Crystal & Space group & Theory & Remark & Result \\
\hline
InPu2Ge & P4/mmm & PET-OMat-S (machine-learned potential) & not the ground state & elastic stiffness c44 54.36 GPa; highest Γ-point phonon frequency of the simulation cell 147.6 cm⁻¹; Hill-averaged Poisson ratio 0.327; isotropic aggregate VP 2.584 km s⁻¹; transverse sound velocity vt of the polycrystalline aggregate 1.312 km s⁻¹; Debye temperature from elastic constants 152.7 K \\
Ag4SeF2 & P2/m & DFT (r2SCAN) & - & crystallographic density Dx 6.956 g/cm³; average distance from each atom to its closest neighbor 2.373 angstrom; a 6.438 angstrom; length of lattice vector b 3.212 angstrom; unit-cell edge length c 6.730 angstrom; interaxial angle β in the conventional cell 109.8 degrees \\